hybrid DFT (HSE06) predicts that Sr2CN2BrI [Cm] (on the lattice of Ba2CN2BrI) has a computed Eg^dir of 4.906 eV.
hybrid DFT (HSE06) predicts that ordered MnIn0.5Ga0.5 [No. 123] has a computed Eg of 0.00 eV.